formula & system & theory & remark & infrared intensity (per cell, field normal to the surface) [km/mol] \\
\hline
hydroxylated (101) face of α-cristobalite SiO$_{2}$ with 4.9 OH nm⁻² present as single silanols & band of the Si-O stretch of OH bonded to Hf and Si (one mode per cell) at the reacting site after the step O-SiMe3* + HfCl4 → O-HfCl3* + SiMe3Cl (earlier: SiMe3(NMe2) binds at O-H and loses NMe2 as HNMe2), cell area 1.6 nm² & r2SCAN+rVV10 & not checked against measurements; the product may have lower forms; less sure, as it couples to atoms that were held & 30 \\